Computed values

CoSi (space group P2_13), randomly distributed Si vacancies, starting from ferromagnetic order, with defects on 12% of silicon positions, or 6.2 out of 100 sites in the crystal by r²SCAN on PBEsol geometries (remark: not fully relaxed; this functional tends to overestimate metals' moments) → average magnitude of the atomic magnetic moments 0.33 μB, largest absolute magnetic moment on any atom 1.54 μB
TiAl3 (space group I4/mmm), anti-site disordering, D0₂₂ structure, antisite disorder with LRO S = 0.50 (1 ordered, 0 random), initial magnetic moments parallel by r²SCAN on PBEsol geometries (remark: a cell changed shape, which a film might not allow; this functional tends to overestimate metals' moments; relaxed without spin) → average magnitude of the atomic magnetic moments 0.01 μB, largest absolute magnetic moment on any atom 0.37 μB